[DFT (PBEsol)] 3C-carborundum in F-43m, silicon-site cadmium (Cd_{Si}), charge -2 (remark: from a small supercell, whose images affect the defect strongly): Cd–C interatomic distance (4 closest C neighbours) = 2.14 angstrom, Cd–C bond-stretching force constant (4 nearest C neighbours) = 9.0 eV/Å²